Simulation summary

formula & space group & method & volume [Å³/atom] \\
\hline
CSe2 & No. 15 & LDA & 25.1 \\